Calculated properties

| compound | symmetry | case | theory | remark | result |
|---|---|---|---|---|---|
| TaNb4N5 | P-6m2 | +2% uniaxial strain along [11-20], other dimensions held | DFT-r2SCAN | doubtful | density of states within about 0.2 eV of the Fermi level 0.064 states/eV per atom |
| GeSi5 | No. 12 | uniaxial [010] strain of -4.5%, laterally clamped | DFT (LDA) | - | mean distance to the nearest neighbour 2.302 Å; shortest distance from Ge to its first shell of neighbours 2.324 Å; longest distance from Ge to its first shell of neighbours 2.369 Å |